Formula & Space group & Functional & Result \\
\hline
orthorhombic NbSiO₄ & Pmmn, No. 59 & a calculation of effective masses (r2SCAN on HSE06's structure, without spin-orbit coupling) & distance from the electrons' edge to the other spin's 0.00 eV; electrons' distance to the next band at their edge 0.55 eV; holes' least distance to the next band, among the states near their edge 0.00 eV; hole mass in the lightest direction 1.17 mₑ; distance from the holes' edge to the other spin's 0.00 eV; holes' distance to the next band at their edge 0.00 eV \\
tetragonal Ba₂HfO₄ & I4/mmm, No. 139 & a calculation of effective masses (r2SCAN on HSE06's structure, without spin-orbit coupling) & distance from the electrons' edge to the other spin's 0.00 eV; electrons' distance to the next band at their edge 0.24 eV; holes' least distance to the next band, among the states near their edge 0.24 eV; hole mass in the lightest direction 0.93 mₑ; hole mass in the heaviest direction 3.39 mₑ; distance from the holes' edge to the other spin's 0.00 eV \\
orthorhombic Mg₂AsN₃ & Cmc2₁, No. 36 & a calculation of effective masses (r2SCAN on HSE06's structure, without spin-orbit coupling) & distance from the electrons' edge to the other spin's 0.00 eV; electrons' distance to the next band at their edge 1.75 eV; holes' least distance to the next band, among the states near their edge 0.00 eV; hole mass in the lightest direction 0.86 mₑ; hole mass in the heaviest direction 3.08 mₑ; distance from the holes' edge to the other spin's 0.00 eV \\
monoclinic Sr₂Ge₃O₈ & C2/m, No. 12 & a calculation of effective masses (r2SCAN on HSE06's structure, without spin-orbit coupling) & distance from the electrons' edge to the other spin's 0.00 eV; electrons' distance to the next band at their edge 3.45 eV; holes' least distance to the next band, among the states near their edge 0.17 eV; hole mass in the lightest direction 2.54 mₑ; hole mass in the heaviest direction 12.43 mₑ; distance from the holes' edge to the other spin's 0.00 eV \\